Simulation summary

We ran DFT-r2SCAN on the (111) face of G-phase Al16Ni7Ti6 (spin-restricted) and found that its surface energy per unit area is 1.9 J/m2.
When the (114) face of yttrium germanide Y11Ge10 (space group I4/mmm) is calculated with DFT-r2SCAN, the surface energy per unit area is 1.1 J/m2.